Computed values

Task: estimate the BEEF-vdW on rescaled rev-vdW-DF2 geometries result for nitrogen incorporated at one lattice site of the silicon plane that terminates the (112) surface of tetragonal MoSi$_2$ (N relaxes off the site) (remark: the same calculation in rev-vdW-DF2 missed its lab check on pure metals).
Answer: N-on-Si defect formation energy E$_f$ (chemical potentials: gas-phase NH$_3$ − 3/2 H$_2$ for N, elemental solid for Si) 1.85 eV and segregation energy relative to the equivalent site 4.4 Å below the surface (negative if this site is favored) -2.26 eV

Q: What does rev-vdW-DF2 give for oxygen replacing one titanium atom 0.6 Å below the C54 TiSi$_2$(131) surface terminated by silicon and titanium (axes a < b < c, O relaxes off the site) (remark: this method missed its lab check on pure metals; metastable, as the impurity lies lower away from the site)?
A: The O_Ti defect formation energy with chemical potentials from gas-phase H$_2$O minus H$_2$ for O and the elemental solid for Ti is 1.27 eV and the segregation energy relative to the equivalent site 4.6 Å below the surface (negative if this site is favored) is -2.01 eV.

Q: What does rev-vdW-DF2 give for N in place of one Ni atom 0.3 Å below the Ni/Si-terminated NiSi(111) surface (axes b < a < c, N relaxes off the site) (remark: this method missed its lab check on pure metals)?
A: The substitution energy of N for Ni (N referenced to gas-phase NH$_3$ minus 3/2 H$_2$, Ni to ferromagnetic bulk Ni) is 1.08 eV and the segregation energy relative to the equivalent site 4.0 Å below the surface (negative if this site is favored) is -1.21 eV.

Q: What does rev-vdW-DF2 give for the Mo(110) slab with a single Ru-for-Mo substitution at 4.4 Å depth (remark: this method missed its lab check on pure metals)?
A: The substitutional energy of Ru at the Mo site (μ_Ru and μ_Mo from the pure solids) is 0.61 eV.

Task: estimate the RPBE on rescaled rev-vdW-DF2 geometries result for one S dopant at a first-layer Rh lattice site of the Rh(100) slab (S relaxes off the site) (remark: the same calculation in rev-vdW-DF2 missed its lab check on pure metals).
Answer: S_Rh defect formation energy with chemical potentials from gas-phase H$_2$S minus H$_2$ for S and the elemental solid for Rh -1.49 eV and segregation energy relative to the equivalent site 3.7 Å below the surface (negative if this site is favored) -3.09 eV